Relaxed structures from a DFT study of F on O's site in a stack of amorphous HfO2 and amorphous SiO2 between TiN(001) electrodes with 1.7 more O per nm²

They can include metastable forms and reference structures, such as a clean host or a free molecule. Learned potentials proposed many of the starting structures, and made any amorphous part.

A periodic cell (FHf35N65O121Si24Ti65), relaxed in HSE06:
311
Lattice="10.79 0 0 0 10.79 0 -0.2897 2.055 31.5144" pbc="T T T"
N 6.348 0.288 0.08
N 10.532 1.123 0.051
N 3.9 1.944 0.076
N 1.411 3.576 0.054
N 5.52 4.425 0.066
N 9.681 5.277 0.129
N 7.168 6.858 0.129
N 0.549 7.733 0.067
N 4.651 8.55 0.098
N 8.854 9.426 0.07
N 2.234 10.246 0.115
Ti 4.314 10.605 0.139
Ti 5.923 2.311 0.225
N 8.039 2.76 0.152
Ti 3.448 4.048 0.196
Ti 1.011 5.694 0.195
Ti 5.058 6.504 0.199
Ti 2.609 8.119 0.198
N 8.441 0.695 2.13
Ti 10.534 1.089 2.13
N 1.791 1.523 2.121
Ti 8.079 2.753 2.135
N 10.105 3.178 2.105
N 7.609 4.82 2.129
N 0.951 5.665 2.139
Ti 3.039 6.074 2.124
N 5.119 6.502 2.15
Ti 7.213 6.908 2.135
N 9.264 7.34 2.102
N 2.606 8.17 2.145
N 6.787 8.994 2.102
N 0.123 9.829 2.091
Ti 6.392 0.295 2.183
Ti 3.848 1.911 2.154
N 5.955 2.345 2.167
Ti 1.341 3.51 2.184
N 3.452 4.001 2.156
Ti 5.603 4.433 2.21
Ti 9.608 5.257 2.178
Ti 0.497 7.808 2.193
Ti 4.737 8.592 2.195
Ti 8.834 9.398 2.165
Ti 2.17 10.298 2.154
N 4.294 10.649 2.151
N 10.512 1.115 4.248
Ti 5.926 2.301 4.204
N 1.371 3.585 4.236
Ti 3.424 4.03 4.245
N 9.674 5.249 4.232
Ti 1.003 5.675 4.236
Ti 5.072 6.514 4.195
N 7.191 6.907 4.245
N 0.539 7.758 4.225
Ti 2.599 8.134 4.243
Ti 6.794 9.026 4.232
N 8.857 9.413 4.226
Ti 8.392 0.707 4.334
Ti 1.831 1.542 4.332
N 3.85 1.939 4.289
N 8.022 2.768 4.26
Ti 10.1 3.184 4.303
N 5.521 4.425 4.256
Ti 7.597 4.811 4.308
N 3.042 6.088 4.271
Ti 9.282 7.311 4.276
N 4.698 8.577 4.255
Ti 0.116 9.841 4.289
N 2.2 10.252 4.26
Ti 4.312 10.659 4.28
N 6.364 11.054 4.255
Ti 10.51 1.076 6.349
N 5.934 2.344 6.347
Ti 1.33 3.584 6.327
N 3.436 4.025 6.33
Ti 5.55 4.444 6.293
Ti 9.624 5.269 6.276
N 0.957 5.681 6.345
N 5.116 6.507 6.304
Ti 0.564 7.782 6.28
N 2.635 8.171 6.332
Ti 4.717 8.565 6.295
Ti 8.872 9.38 6.297
Ti 6.368 11.05 6.335
N 8.427 0.686 6.372
N 1.783 1.533 6.392
Ti 7.984 2.791 6.424
N 10.065 3.181 6.396
N 7.594 4.84 6.365
Ti 3.107 6.103 6.422
Ti 7.137 6.889 6.397
N 9.263 7.324 6.378
N 6.789 8.997 6.385
N 0.125 9.822 6.385
Ti 2.193 10.254 6.393
N 4.29 10.65 6.362
Ti 3.863 1.966 6.469
Ti 4.378 10.587 8.339
Ti 8.365 0.66 8.401
Ti 1.741 1.589 8.417
Ti 5.87 2.325 8.426
Ti 10.096 3.26 8.394
Ti 3.426 4.036 8.357
N 5.494 4.436 8.355
Ti 7.569 4.784 8.407
N 9.671 5.246 8.389
Ti 0.908 5.711 8.379
Ti 5.126 6.539 8.378
Ti 9.343 7.302 8.422
N 0.561 7.767 8.412
Ti 2.62 8.158 8.381
N 4.746 8.589 8.362
N 8.874 9.395 8.377
Ti 0.068 9.754 8.421
N 10.518 1.103 8.537
N 1.326 3.634 8.487
N 3.041 6.098 8.493
N 7.213 6.916 8.505
Ti 6.828 9.066 8.489
N 6.341 11.059 8.468
N 3.811 1.931 8.589
N 7.992 2.756 8.587
N 2.253 10.249 8.699
O 2.897 8.108 10.399
O 0.161 9.877 10.444
O 8.483 0.687 10.456
O 5.782 2.483 10.503
O 7.548 4.8 10.481
O 1.028 5.849 10.544
O 5.177 6.488 10.504
O 9.22 7.143 10.484
O 7.108 8.93 10.545
O 1.631 1.895 10.591
O 10.043 3.025 10.637
O 3.083 4.033 10.638
Hf 3.253 6.144 10.616
Hf 3.817 2.114 10.715
Hf 7.156 6.821 10.656
Hf 7.737 2.799 10.803
Hf 10.548 0.975 11.017
Hf 2.147 9.831 10.956
Hf 0.957 3.938 11.258
O 3.946 10.866 11.281
Hf 10.517 7.108 11.935
Hf 7.875 10.12 11.977
O 1.406 8.25 12.338
O 6.789 1.066 12.472
O 10.476 5.091 12.515
O 1.285 11.097 12.484
O 2.837 5.68 12.643
O 9.422 0.951 12.693
O 7.987 3.419 12.745
O 9.329 8.785 12.719
O 7.089 6.713 12.802
O 3.743 2.098 12.923
O 6.082 9.453 12.926
O 5.148 4.375 13.069
Hf 4.935 11.129 13.176
O 1.379 3.276 13.378
Hf 6.894 4.85 13.655
Hf 2.277 7.259 13.828
Hf 3.368 4.027 13.855
Hf 8.11 1.704 14.022
O -0.125 7.017 14.088
O 4.13 7.907 14.149
Hf 1.813 1.052 14.262
Hf 6.19 7.939 14.255
O 3.343 10.456 14.388
Hf -0.051 4.746 14.487
O 8.16 10.362 14.489
Hf 9.766 8.962 14.703
O 9.696 3.013 14.895
O 1.881 5.505 14.946
O 5.963 11.709 14.897
O 6.941 3.29 15.046
O 0.148 10.648 15.038
O 6.137 6.121 15.208
O 8.703 5.29 15.368
O 8.018 8.031 15.377
O 3.404 2.092 15.471
O 1.762 8.327 15.484
O 4.293 4.339 15.647
O 5.629 9.178 15.886
O 1.131 1.911 16.105
Hf 5.301 2.486 16.058
Hf 3.604 9.084 16.055
O 8.303 1.461 16.18
Hf 7.107 10.511 16.443
Hf 8.46 3.563 16.546
O 3.534 6.98 16.565
O 0.156 5.084 16.679
O 10.25 7.737 16.699
Hf 10.285 11.729 16.729
Hf 1.451 6.701 16.824
Hf 8.514 6.708 16.836
Hf 5.064 5.674 16.879
O 9.092 9.985 17.069
O 2.832 10.627 17.161
O 6.024 1.172 17.443
O 6.488 3.917 17.404
Hf 2.598 1.857 17.533
O 9.878 2.699 17.725
O 6.649 6.903 17.654
O 4.285 2.849 17.972
O 8.77 4.977 18.155
O 1.348 8.254 18.203
O 0.505 10.785 18.238
O 6.849 9.593 18.425
O 4.02 8.913 18.462
Hf 10.209 8.974 18.467
Hf 0.141 4.238 18.554
O 1.554 3 18.725
O 1.657 5.735 18.693
O 4.447 6.2 18.768
Hf 6.09 2.67 19.023
O 9 7.386 19.046
Hf 2.3 9.812 19.018
Hf 5.613 7.898 19.084
O 7.721 1.62 19.326
O 2.884 11.727 19.583
Hf 7.203 10.682 20.012
Hf 8.37 5.76 20.09
Hf 2.996 5.941 20.223
O 9.139 10.065 20.15
O 5.41 11.91 20.296
O 6.894 4.103 20.404
O 0.681 9.222 20.39
O 10.156 4.61 20.532
O 6.387 6.484 20.511
O 4.35 4.605 20.764
O 5.936 9.156 20.758
Si 3.893 11.742 20.832
O 3.826 7.655 21.036
Si 5.818 5.083 21.192
Si 10.308 9.893 21.292
O 3.668 10.211 21.414
O 1.656 5.245 21.532
Si 4.629 8.909 21.693
O 3.685 2.104 21.933
Si 0.308 4.486 21.94
O 0.005 11.268 21.939
O 8.446 6.112 22.002
O 0.536 2.932 22.34
O 9.576 8.966 22.385
F 6.978 11.243 22.539
O 5.849 5.088 22.8
Si 0.56 12.287 23.063
O 10.38 5.106 23.25
O 5.282 8.752 23.154
Si 3.475 1.797 23.526
Si 8.943 5.819 23.497
O 2.055 11.843 23.507
O 6.625 2.751 23.554
O 0.693 8.287 23.929
Si 9.885 8.547 23.92
O 4.783 11.685 23.913
Si 6.373 11.993 23.854
Si 6.452 4.282 24.075
O 7.916 4.896 24.345
O 9.09 7.211 24.297
O 3.108 9.248 24.302
O 10.5 12.115 24.42
O 3.388 3.055 24.516
Si 4.54 8.557 24.57
O 4.252 6.99 24.831
O 9.537 9.746 24.935
Si 1.734 8.831 25.031
O 7.152 11.434 25.1
O 5.473 4.286 25.369
Si 10.527 10.902 25.523
O 1.17 10.168 25.693
Si 3.952 3.871 25.812
O 5.246 9.101 25.907
O 3.017 5.162 26.087
O 2.017 7.637 26.084
Si 3.345 6.715 26.166
Si 7.183 11.565 26.739
O 7.831 2.223 27.026
O 10.188 11.455 26.961
O 3.837 3.1 27.21
O 7.916 10.213 27.229
O 5.633 11.66 27.208
O 4.178 7.247 27.454
Si 5.013 8.651 27.484
O 1.675 12.51 27.616
O 8.194 4.832 27.656
O 8.739 7.508 27.694
O 10.147 3.058 27.886
Si 8.546 3.287 28.041
Si 0.109 12.426 28.059
O 6.399 8.469 28.225
Si 7.977 8.89 28.196
O 4.199 9.809 28.289
Si 2.842 2.535 28.388
Si 8.557 6.129 28.599
Si 4.991 11.216 28.634
O 3.888 12.31 29.199
O 2.121 3.499 29.435
O 8.057 2.927 29.527
O 9.8 5.632 29.521
O -0.054 11.841 29.531
O 7.351 6.518 29.611
O 8.714 9.303 29.555
O 6.21 11.044 29.628
Ti 8.115 2.769 31.342
Ti 1.663 3.588 31.308
Ti 9.877 5.271 31.345
Ti 7.258 6.843 31.399
Ti 8.977 9.339 31.37
Ti -0.205 11.881 31.368
N 2.748 8.138 31.481
Ti 6.497 11.102 31.486

A periodic cell (FHf35N65O121Si24Ti65, net moment 1 μB), relaxed in HSE06:
311
Lattice="10.79 0 0 0 10.79 0 -0.2897 2.055 31.5144" pbc="T T T"
N 10.537 1.13 0.04
N 1.405 3.575 0.043
N 6.348 0.286 0.075
N 3.894 1.942 0.076
N 8.031 2.757 0.145
N 5.513 4.425 0.061
N 9.673 5.286 0.124
N 7.163 6.859 0.131
N 0.54 7.729 0.059
N 4.645 8.549 0.098
N 8.844 9.418 0.067
N 2.228 10.242 0.101
Ti 4.3 10.614 0.132
Ti 5.925 2.306 0.22
Ti 3.446 4.038 0.19
Ti 1.008 5.698 0.189
Ti 5.047 6.499 0.194
Ti 2.609 8.118 0.189
N 8.44 0.69 2.127
Ti 10.535 1.083 2.123
N 1.786 1.519 2.113
Ti 8.086 2.748 2.132
N 10.101 3.176 2.096
N 3.45 3.998 2.148
N 7.605 4.815 2.125
N 0.947 5.662 2.134
Ti 3.036 6.071 2.118
N 5.116 6.498 2.149
Ti 7.213 6.908 2.131
N 9.261 7.337 2.106
N 2.601 8.165 2.139
N 6.781 8.99 2.099
N 0.119 9.824 2.082
N 4.291 10.643 2.146
Ti 6.384 0.288 2.174
Ti 3.834 1.904 2.151
N 5.951 2.34 2.161
Ti 1.335 3.507 2.177
Ti 5.599 4.427 2.204
Ti 9.604 5.257 2.166
Ti 0.49 7.799 2.188
Ti 4.733 8.586 2.192
Ti 8.832 9.396 2.161
Ti 2.174 10.296 2.15
N 10.508 1.108 4.243
Ti 5.934 2.294 4.203
N 1.371 3.58 4.229
Ti 3.431 4.028 4.231
N 9.672 5.241 4.228
Ti 1.003 5.683 4.219
Ti 5.064 6.512 4.204
N 7.192 6.901 4.244
N 0.533 7.75 4.223
Ti 6.806 9.02 4.232
N 8.854 9.402 4.225
Ti 8.387 0.706 4.335
Ti 1.826 1.522 4.324
N 3.85 1.93 4.272
N 8.021 2.762 4.251
Ti 10.091 3.18 4.291
N 5.519 4.418 4.252
Ti 7.589 4.8 4.302
N 3.04 6.083 4.266
Ti 9.287 7.295 4.295
Ti 2.59 8.127 4.252
N 4.7 8.57 4.252
Ti 0.102 9.82 4.26
N 2.199 10.242 4.259
Ti 4.321 10.648 4.268
N 6.366 11.045 4.253
Ti 10.529 1.07 6.348
N 5.936 2.332 6.341
Ti 1.326 3.564 6.309
N 3.438 4.011 6.316
Ti 5.554 4.443 6.289
Ti 9.63 5.261 6.279
N 0.957 5.673 6.345
N 5.115 6.496 6.308
Ti 0.563 7.775 6.277
N 2.634 8.16 6.339
Ti 4.727 8.55 6.301
Ti 8.858 9.369 6.298
Ti 6.359 11.031 6.335
N 8.432 0.675 6.37
N 1.782 1.526 6.377
Ti 3.843 1.957 6.429
Ti 8 2.775 6.405
N 10.068 3.17 6.395
N 7.598 4.829 6.37
Ti 3.106 6.074 6.421
Ti 7.138 6.884 6.397
N 9.264 7.314 6.383
N 6.79 8.986 6.395
N 0.129 9.812 6.39
Ti 2.196 10.26 6.374
N 4.284 10.638 6.362
N 5.497 4.422 8.345
Ti 4.384 10.569 8.345
Ti 8.368 0.666 8.404
Ti 1.746 1.566 8.404
Ti 5.899 2.312 8.413
Ti 10.101 3.255 8.407
N 1.335 3.617 8.425
Ti 3.427 4.038 8.351
Ti 7.573 4.749 8.418
N 9.674 5.23 8.388
Ti 0.915 5.693 8.4
Ti 5.121 6.528 8.381
Ti 9.352 7.275 8.432
N 0.556 7.756 8.411
Ti 2.601 8.151 8.386
N 4.749 8.579 8.37
N 8.879 9.384 8.383
Ti 0.053 9.747 8.442
N 10.522 1.095 8.522
N 3.831 1.919 8.525
N 3.04 6.092 8.507
N 7.209 6.896 8.515
Ti 6.839 9.061 8.534
N 6.349 11.045 8.467
N 8.002 2.744 8.595
N 2.253 10.232 8.662
O 5.815 2.467 10.448
O 2.87 8.079 10.392
O 0.185 9.894 10.432
O 3.108 4.024 10.54
O 7.554 4.762 10.463
O 0.997 5.799 10.53
O 5.168 6.469 10.507
O 9.219 7.104 10.496
O 8.494 11.47 10.453
O 1.646 1.911 10.565
Hf 3.239 6.115 10.647
O 7.131 8.904 10.555
Hf 3.83 2.095 10.663
O 10.075 3.042 10.652
Hf 7.158 6.782 10.684
Hf 7.753 2.763 10.881
Hf 10.566 0.998 11.044
Hf 2.143 9.801 11.012
O 3.944 10.839 11.192
Hf 1.014 3.937 11.362
Hf 10.47 7.065 11.997
Hf 7.89 10.137 12.011
O 1.374 8.177 12.354
O 6.793 1.117 12.461
O 1.284 11.097 12.461
O 10.485 5.046 12.596
O 2.644 5.525 12.598
O 9.396 1.059 12.68
O 3.841 2.135 12.717
O 9.343 8.787 12.718
O 7.946 3.453 12.812
O 7.12 6.652 12.808
O 6.092 9.494 12.909
O 5.08 4.448 13.132
Hf 4.913 11.185 13.178
O 1.386 3.162 13.414
Hf 6.829 4.828 13.776
Hf 2.288 7.166 13.824
O 4.136 7.752 13.914
Hf 3.377 3.899 13.95
Hf 8.034 1.74 14.066
O 10.53 6.979 14.147
Hf 6.129 7.912 14.171
O 3.328 10.369 14.219
Hf 1.823 1.038 14.277
O 8.195 10.391 14.392
Hf 10.654 4.731 14.587
Hf 9.792 8.973 14.734
O 5.934 11.628 14.938
O 9.658 2.944 15.014
O 1.805 5.474 15.006
O 0.184 10.705 14.968
O 3.504 2.091 15.064
O 6.768 3.239 15.154
O 6.04 6.144 15.187
O 8.001 8.088 15.441
O 1.741 8.356 15.395
O 8.569 5.205 15.457
O 4.216 4.227 15.807
O 5.548 9.085 15.779
Hf 3.55 9.184 16.04
O 8.182 1.459 16.201
O 1.245 1.99 16.169
Hf 5.103 2.278 16.265
Hf 7.127 10.339 16.288
Hf 10.235 1.106 16.526
O 3.486 7.013 16.513
Hf 8.223 3.523 16.709
O -0.017 5.295 16.73
O 10.316 7.892 16.674
Hf 5.006 5.704 16.838
Hf 1.415 6.8 16.818
Hf 8.629 6.719 16.894
O 9.166 10.089 16.92
O 3.15 10.874 16.862
O 6.241 3.858 17.534
O 6.708 6.762 17.65
O 6.111 11.608 17.569
O 9.84 2.768 17.701
Hf 2.244 1.536 17.929
O 4.095 2.519 18.102
O 0.487 11.045 18.065
O 8.68 4.971 18.237
O 1.445 8.435 18.193
O 6.972 9.343 18.182
Hf 10.305 9.218 18.392
O 4.07 8.956 18.454
Hf 0.08 4.265 18.573
O 1.652 5.733 18.623
O 4.453 6.232 18.738
O 1.451 3.031 19.016
O 9.14 7.448 18.96
Hf 5.707 7.915 19.01
O 7.492 2.057 19.335
Hf 5.807 3.036 19.34
Hf 6.981 10.946 19.425
Hf 2.549 9.077 19.724
O 2.696 11.291 19.768
O 9.006 10.32 19.944
Hf 2.959 5.896 20.112
Hf 8.44 5.914 20.107
O 5.276 11.966 20.203
O 0.487 9.332 20.38
O 10.199 4.768 20.54
O 6.41 6.655 20.549
O 7.052 4.3 20.569
O 4.587 4.554 20.627
O 6.095 9.35 20.604
O 3.996 7.842 20.948
Si 3.827 11.678 20.855
Si 10.062 10.089 21.181
Si 5.915 5.25 21.259
O 1.729 5.292 21.563
O 3.854 10.22 21.605
Si 4.939 8.996 21.677
O 3.631 2.131 21.869
O -0.148 11.403 21.898
Si 0.337 4.591 21.95
O 8.46 6.264 22.023
O 0.517 3.034 22.327
O 9.365 9.149 22.297
F 6.854 11.399 22.547
O 5.786 5.266 22.857
Si 0.495 1.586 23.014
O 5.493 8.739 23.158
O 10.386 5.209 23.251
O 2.001 11.909 23.423
Si 3.41 1.891 23.483
Si 8.958 5.944 23.508
O 6.593 2.898 23.595
O 0.676 8.529 23.67
Si 9.847 8.713 23.785
Si 6.32 12.128 23.86
O 4.722 11.841 23.954
Si 6.422 4.426 24.109
O 3.175 9.275 24.138
O 9.162 7.348 24.271
O 7.888 5.058 24.356
O 10.498 12.235 24.416
O 3.308 3.174 24.454
Si 4.597 8.597 24.504
O 4.278 7.041 24.79
Si 1.747 8.939 24.813
O 9.548 9.86 24.872
O 7.106 11.521 25.085
O 5.415 4.391 25.382
O 1.223 10.259 25.549
Si -0.228 10.982 25.469
Si 3.883 3.957 25.772
O 1.948 7.698 25.836
O 5.213 9.179 25.871
O 2.95 5.249 26.046
Si 3.277 6.804 26.064
Si 7.175 11.602 26.716
O 10.229 11.446 26.943
O 7.864 2.234 27.022
O 3.772 3.167 27.165
O 7.884 10.23 27.201
O 5.638 11.732 27.216
O 4.038 7.369 27.385
Si 4.953 8.721 27.439
O 1.686 12.501 27.642
O 8.2 4.836 27.654
O 8.695 7.517 27.679
O 10.165 3.056 27.901
Si 8.564 3.293 28.042
Si 0.115 12.416 28.061
O 6.34 8.476 28.174
Si 7.923 8.901 28.162
O 4.176 9.888 28.267
Si 2.836 2.578 28.375
Si 8.538 6.143 28.59
Si 4.99 11.273 28.628
O 3.911 12.39 29.197
O 2.104 3.531 29.429
O 8.063 2.932 29.526
O 9.784 5.654 29.518
O 8.659 9.304 29.534
O -0.069 11.824 29.53
O 7.33 6.524 29.605
O 6.198 11.052 29.629
Ti 8.115 2.771 31.336
Ti 1.64 3.592 31.29
Ti 9.873 5.269 31.335
Ti 8.961 9.339 31.335
Ti 7.245 6.838 31.396
Ti -0.197 11.869 31.368
N 2.745 8.137 31.476
Ti 6.494 11.106 31.479

A periodic cell (Hf35N65O122Si24Ti65), relaxed in HSE06:
311
Lattice="10.79 0 0 0 10.79 0 -0.2897 2.055 31.5144" pbc="T T T"
N 10.534 1.118 0.045
N 1.416 3.569 0.046
N 6.352 0.281 0.078
N 3.902 1.937 0.076
N 8.044 2.751 0.145
N 5.523 4.42 0.064
N 9.683 5.275 0.122
N 7.176 6.856 0.124
N 0.552 7.728 0.065
N 4.657 8.545 0.103
N 8.856 9.418 0.066
N 2.239 10.239 0.113
Ti 4.316 10.595 0.129
Ti 5.925 2.306 0.221
Ti 3.45 4.043 0.191
Ti 1.015 5.689 0.19
Ti 5.061 6.494 0.193
Ti 2.616 8.112 0.194
N 8.444 0.687 2.131
Ti 10.534 1.08 2.122
N 1.793 1.517 2.12
Ti 8.081 2.745 2.129
N 10.108 3.172 2.102
N 7.614 4.814 2.127
N 0.954 5.659 2.135
Ti 3.045 6.066 2.12
N 5.125 6.495 2.149
Ti 7.218 6.904 2.129
N 9.268 7.334 2.104
N 2.609 8.162 2.141
N 6.791 8.987 2.099
N 0.125 9.822 2.087
N 4.298 10.641 2.143
Ti 6.4 0.288 2.179
Ti 3.855 1.907 2.152
N 5.959 2.338 2.163
Ti 1.344 3.499 2.18
N 3.456 3.995 2.153
Ti 5.61 4.425 2.206
Ti 9.61 5.253 2.171
Ti 0.5 7.801 2.19
Ti 4.739 8.582 2.195
Ti 8.843 9.393 2.16
Ti 2.17 10.295 2.158
N 10.514 1.108 4.245
Ti 5.93 2.295 4.199
N 1.376 3.579 4.233
Ti 3.428 4.029 4.239
N 9.678 5.24 4.23
Ti 1.004 5.67 4.23
Ti 5.079 6.509 4.202
N 7.197 6.9 4.244
N 0.541 7.75 4.223
Ti 2.604 8.123 4.242
Ti 6.803 9.02 4.235
N 8.858 9.403 4.223
Ti 8.39 0.705 4.336
Ti 1.838 1.534 4.328
N 3.854 1.931 4.285
N 8.026 2.761 4.257
Ti 10.103 3.179 4.299
N 5.526 4.418 4.255
Ti 7.604 4.8 4.309
N 3.046 6.083 4.268
Ti 9.285 7.296 4.283
N 4.705 8.568 4.253
Ti 0.112 9.829 4.284
N 2.206 10.243 4.258
Ti 4.325 10.648 4.281
N 6.369 11.047 4.253
N 5.939 2.335 6.349
Ti 1.332 3.568 6.319
N 3.44 4.014 6.329
Ti 5.557 4.439 6.296
Ti 9.63 5.264 6.279
N 0.961 5.673 6.347
N 5.12 6.498 6.307
Ti 0.568 7.779 6.277
N 2.638 8.162 6.337
Ti 4.725 8.554 6.296
Ti 8.872 9.37 6.298
Ti 6.368 11.041 6.332
N 8.432 0.678 6.374
Ti 10.521 1.065 6.351
N 1.785 1.527 6.389
Ti 7.991 2.781 6.416
N 10.07 3.172 6.398
N 7.6 4.832 6.372
Ti 3.112 6.081 6.422
Ti 7.143 6.881 6.396
N 9.268 7.316 6.383
N 6.794 8.989 6.393
N 0.131 9.814 6.39
Ti 2.195 10.258 6.373
N 4.29 10.643 6.367
Ti 3.858 1.963 6.459
Ti 4.383 10.573 8.342
Ti 8.365 0.666 8.408
Ti 1.753 1.577 8.42
Ti 5.876 2.318 8.428
Ti 10.102 3.25 8.402
Ti 3.424 4.037 8.363
N 5.497 4.425 8.352
Ti 7.579 4.761 8.421
N 9.676 5.235 8.392
Ti 0.918 5.701 8.391
Ti 5.129 6.535 8.379
Ti 9.349 7.282 8.437
N 0.562 7.76 8.408
Ti 2.617 8.151 8.385
N 4.751 8.582 8.364
N 8.88 9.387 8.379
Ti 0.062 9.751 8.429
N 10.522 1.096 8.526
N 1.333 3.623 8.463
N 3.047 6.095 8.501
N 7.215 6.905 8.512
Ti 6.839 9.063 8.522
N 6.345 11.052 8.466
N 3.82 1.923 8.584
N 7.994 2.748 8.594
N 2.257 10.236 8.675
O 2.891 8.1 10.384
O 0.178 9.878 10.436
O 5.787 2.479 10.483
O 7.548 4.781 10.471
O 1.033 5.834 10.538
O 5.18 6.481 10.494
O 9.225 7.128 10.49
O 7.118 8.919 10.545
O 8.488 11.47 10.453
O 1.639 1.884 10.578
O 10.053 3.021 10.64
O 3.085 4.029 10.614
Hf 3.253 6.135 10.642
Hf 3.818 2.108 10.732
Hf 7.164 6.806 10.688
Hf 7.735 2.771 10.864
Hf 10.552 0.974 11.038
Hf 2.147 9.819 10.995
Hf 0.959 3.941 11.301
O 3.938 10.859 11.261
Hf 10.515 7.123 11.97
Hf 7.875 10.127 12.012
O 1.427 8.238 12.348
O 6.791 1.091 12.46
O 10.477 5.097 12.526
O 1.271 11.092 12.485
O 2.816 5.663 12.641
O 9.403 0.981 12.688
O 9.341 8.793 12.72
O 7.969 3.438 12.764
O 7.09 6.719 12.802
O 3.76 2.101 12.884
O 6.079 9.469 12.921
O 5.127 4.379 13.089
Hf 4.931 11.141 13.211
O 1.372 3.257 13.367
Hf 6.867 4.867 13.693
Hf 3.358 4.006 13.897
Hf 2.298 7.251 13.858
Hf 8.082 1.698 14.062
O 10.646 7.021 14.097
O 4.137 7.929 14.143
Hf 1.79 1.053 14.287
Hf 6.203 7.971 14.286
O 3.333 10.476 14.39
Hf -0.087 4.758 14.515
O 8.153 10.363 14.469
Hf 9.749 8.98 14.74
O 9.675 3.01 14.912
O 5.944 11.733 14.897
O 1.859 5.492 14.951
O 0.14 10.675 15.042
O 6.923 3.29 15.06
O 6.101 6.148 15.195
O 3.377 2.148 15.406
O 8.673 5.285 15.372
O 8.024 8.014 15.382
O 1.758 8.352 15.473
O 4.288 4.368 15.665
O 5.633 9.201 15.905
O 1.121 1.938 16.107
Hf 5.273 2.511 16.071
Hf 3.6 9.098 16.087
O 8.28 1.458 16.209
O 3.513 6.99 16.544
Hf 8.425 3.569 16.573
Hf 7.085 10.523 16.59
O 0.1 5.147 16.686
O 10.256 7.788 16.685
Hf 10.274 11.753 16.742
Hf 1.434 6.735 16.838
Hf 5.068 5.701 16.909
Hf 8.553 6.71 16.864
O 9.093 9.998 17.059
O 2.826 10.66 17.151
O 6.459 3.934 17.409
O 6.004 1.214 17.457
Hf 2.567 1.885 17.56
O 6.673 6.92 17.637
O 9.867 2.721 17.729
O 4.25 2.868 17.956
O 8.745 4.974 18.167
O 1.34 8.287 18.198
O 0.501 10.815 18.234
O 4.019 8.934 18.414
Hf 10.195 9.015 18.496
O 6.855 9.644 18.501
Hf 0.116 4.273 18.57
O 1.527 3.038 18.733
O 1.638 5.759 18.682
O 4.447 6.255 18.762
O 9.032 7.375 19.027
Hf 2.308 9.824 19.032
Hf 6.075 2.674 19.056
Hf 5.66 7.988 19.058
O 7.684 1.64 19.405
O 2.809 11.765 19.565
Hf 8.358 5.773 20.108
Hf 2.994 5.961 20.214
O 9.154 10.074 20.168
O 5.32 11.944 20.245
Hf 7.208 10.784 20.339
O 6.894 4.144 20.398
O 0.693 9.241 20.381
O 10.144 4.602 20.541
O 6.388 6.525 20.502
O 4.357 4.633 20.749
O 5.861 9.171 20.751
Si 3.824 11.778 20.813
O 3.734 7.679 21.046
Si 5.818 5.122 21.191
Si 10.324 9.897 21.307
O 3.587 10.225 21.349
O 1.653 5.233 21.508
Si 4.558 8.929 21.679
O 3.611 2.134 21.913
Si 0.314 4.473 21.943
O 8.45 6.128 22.01
O 0.037 11.255 21.971
O 7.079 11.235 22.314
O 0.553 2.925 22.363
O 9.632 8.927 22.385
O 5.857 5.106 22.798
O 5.216 8.757 23.133
Si 0.595 12.28 23.088
O 10.387 5.107 23.247
Si 3.518 1.77 23.512
O 6.635 2.746 23.505
Si 8.949 5.814 23.502
O 2.085 11.826 23.539
Si 6.471 11.927 23.638
O 4.838 11.662 23.788
Si 9.903 8.533 23.93
Si 6.468 4.25 24.046
O 0.709 8.265 23.981
O 7.925 4.883 24.338
O 9.099 7.202 24.312
O 3.101 9.271 24.378
O 3.429 3.015 24.526
O 10.536 12.112 24.451
Si 4.533 8.563 24.572
O 4.241 6.994 24.826
O 9.545 9.741 24.931
O 7.145 11.439 25.012
Si 1.735 8.815 25.091
O 5.503 4.278 25.36
Si 10.53 10.889 25.536
Si 3.99 3.851 25.8
O 1.154 10.139 25.766
O 5.281 9.076 25.903
O 3.046 5.139 26.083
O 2.027 7.612 26.133
Si 3.361 6.694 26.167
Si 7.167 11.559 26.632
O 7.822 2.209 26.989
O 10.173 11.445 26.976
O 3.859 3.095 27.215
O 7.897 10.211 27.18
O 5.635 11.65 27.175
O 4.211 7.222 27.453
Si 5.031 8.632 27.472
O 1.671 12.518 27.612
O 8.186 4.823 27.651
O 8.74 7.507 27.69
O 10.135 3.054 27.887
Si 8.527 3.267 28.006
Si 0.104 12.427 28.047
O 6.409 8.469 28.239
Si 7.978 8.905 28.159
O 4.212 9.795 28.275
Si 2.856 2.527 28.371
Si 8.554 6.124 28.581
Si 4.998 11.208 28.597
O 3.891 12.292 29.187
O 2.135 3.486 29.435
O 8.047 2.912 29.508
O 9.797 5.63 29.515
O 8.717 9.316 29.53
O -0.045 11.848 29.531
O 7.354 6.506 29.608
O 6.201 11.044 29.622
Ti 8.116 2.764 31.311
Ti 1.672 3.583 31.285
Ti 9.881 5.264 31.327
Ti 8.974 9.337 31.336
Ti 7.265 6.835 31.385
Ti -0.195 11.876 31.353
N 2.752 8.133 31.478
Ti 6.497 11.092 31.46
